* isolated slab with 6 metal-atom layers built from bulk P21/c HfO2 in the (010) orientation, with 1 NH in place of 1 O per face in a 26 Å² surface unit cell: r2SCAN+rVV10 (remark: not checked against measurements; sensitive to the arrangement of H; the k-mesh can miss a band edge) electron affinity E_vac − E_C (bulk E_C, avg. of both faces) 2.54 eV
* free-standing (100) slab of polar orthorhombic (Pca21) ZrO2 with 7 cation layers, polar axis along c, clean surfaces: HSE06 on r2SCAN+rVV10 geometries (remark: not checked against measurements; the k-mesh can miss a band edge) electron affinity E_vac − E_C (bulk E_C, avg. of both faces) 3.04 eV
* isolated slab with 5 metal-atom layers built from bulk P21/c Hf0.5Zr0.5O2 in the (111) orientation, Hf/Zr in alternate layers, double-sided adsorption, 3 H2O per side, cell area 49 Å²: r2SCAN+rVV10 (remark: not checked against measurements; sensitive to the arrangement of H; the k-mesh can miss a band edge) electron affinity (E_vac − bulk E_C), higher-E_vac face 2.46 eV, electron affinity (EA) based on the bulk conduction band edge, on the side where the vacuum level is lower 2.42 eV